First-principles data

| compound | space group | system | method | E_form [eV] |
|---|---|---|---|---|
| Ti2CN | R-3m | neutral vacant N site (Va_N), 28 atoms per supercell, pure elements as reference | DFT (PBE) | 2.31 |
| ordered Hf0.5Zr0.5SiO4 | Pm | neutral vacant O site (Va_O) (site 4 of 8), 24 atoms per supercell, pure elements as reference | MACE-MPA-0+D3(BJ) (machine-learned potential) | 4.69 |